First-principles data

- KMoTl<sub>2</sub>F<sub>6</sub> [No. 225]: HSE06@PBE calculated E<sub>g</sub> 1.93 eV
- Cs<sub>2</sub>TiF<sub>6</sub> (caesium hexafluorotitanate) [No. 164]: LDA+SOC calculated minimum direct band gap 5.002 eV
- GeSi<sub>3</sub> [No. 10], -1% uniaxial strain parallel to [100]: PET-OMAD-S (machine-learned potential) lowest zone-center optical phonon frequency (negative if imaginary) 65.70 1/cm
- Ti<sub>3</sub>Pt<sub>3</sub>GeSi<sub>2</sub> [No. 189], (0001) plane strained biaxially by +1%: GGA-PBEsol calculated E<sub>g</sub> 0.00 eV
- MoSiC<sub>2</sub> [No. 186]: DFT-LDA electronic DOS in a window of about ±0.2 eV centered on the Fermi energy 0.349 states/eV per atom
- rock salt potassium fluoride, +2% [001] uniaxial strain, lateral dimensions fixed: GGA-PBEsol static relative permittivity 6.5; vs experiment: unstrained KF (Fm-3m): static permittivity 5.5 (table mostly at 300 K)
- InBAs<sub>2</sub> [No. 156]: PET-OMat-S (machine-learned potential) E<sub>form</sub> 0.26 eV/atom
- AlSn [No. 187], -1.5% uniaxial strain parallel to [0001]: DFT-LDA calculated E<sub>g</sub> 0.00 eV
- Al<sub>3</sub>PAsSb [No. 156]: PBE+D3 calculated E<sub>g</sub> 0.61 eV
- Hg<sub>2</sub>SeTe [No. 160]: Stillinger-Weber (force field) compression modulus 46 GPa
- GaScN<sub>2</sub> [No. 156]: r²SCAN volume 13.0 Å³ per atom
- HfZr<sub>3</sub>O<sub>8</sub> [No. 111]: HSE06@PBE calculated E<sub>g</sub> 6.15 eV
- AgGaOTe [No. 160], at 2 GPa: DFT-LDA lattice parameter a 3.083 angstrom, c-axis lattice parameter 24.97 angstrom, D<sub>calc</sub> 7.786 g/cm³, ⟨d<sub>NN</sub>⟩ 2.490 angstrom, shortest Ag–X distance (X in the first shell) 3.083 angstrom, longest Ag–neighbour distance in the first coordination sphere 3.166 angstrom
- MgCuO2 [P3m1]: DFT-LDA (remark: doubtful) E<sub>form</sub> -1.86 eV/atom
- AgInCuSn [Pm], -1% uniaxial strain along [001]: GGA-PBEsol longest Ag–neighbour distance in the first coordination sphere 3.318 angstrom, average Poisson strain 0.356 %
- Pb2Si6CGe7 [P3m1]: r²SCAN calculated E<sub>g</sub> 0.00 eV
- In<sub>3</sub>PAs<sub>2</sub> [No. 156]: PET-OMAD-S (machine-learned potential) G<sub>H</sub> 26.40 GPa, E<sub>VRH</sub> 68.45 GPa, elastic stiffness constant C<sub>11</sub> 98.26 GPa, elastic stiffness constant C<sub>12</sub> 38.74 GPa, elastic stiffness constant C<sub>13</sub> 31.52 GPa, elastic stiffness constant C<sub>33</sub> 104.6 GPa
- Zr<sub>3</sub>Nb<sub>2</sub>WN<sub>6</sub> [No. 65]: PET-OMat-S (machine-learned potential) E<sub>form</sub> -1.18 eV/atom
- GeSiO4 [F-43m], at 1.5 GPa: SCAN calculated E<sub>g</sub> 5.10 eV
- Na<sub>3</sub>LiS<sub>4</sub> [No. 164], (0001) plane strained biaxially by +2.4%: GGA-PBEsol lattice parameter a 4.479 angstrom, c-axis lattice parameter 9.699 angstrom, D<sub>calc</sub> 2.011 g/cm³, ⟨d<sub>NN</sub>⟩ 2.512 angstrom, shortest Na–X distance (X in the first shell) 2.803 angstrom, longest Na–neighbour distance in the first coordination sphere 2.957 angstrom
- Si<sub>3</sub>CGe<sub>2</sub> [No. 156]: PET-OMAD-S (machine-learned potential) volume 17.2 Å³ per atom
- W<sub>2</sub>Se<sub>3</sub>S, atomically thin sheet: optB88-vdW hole conductivity effective mass (directional harmonic mean) 0.455 m0
- HfZrTaSe<sub>6</sub>, atomically thin sheet, in-plane strain: +0.75%, biaxial: GGA-PBE electronic DOS in a window of about ±0.2 eV centered on the Fermi energy 0.313 states/eV per atom
- CdZnO<sub>2</sub> [No. 26], +2% uniaxial strain parallel to [001]: GGA-PBE strain energy per atom 1.714 meV/atom, applied uniaxial stress (σ > 0 for tension) 2.048 GPa